D1a WNi4 by r2SCAN -> formation energy -0.06 eV per atom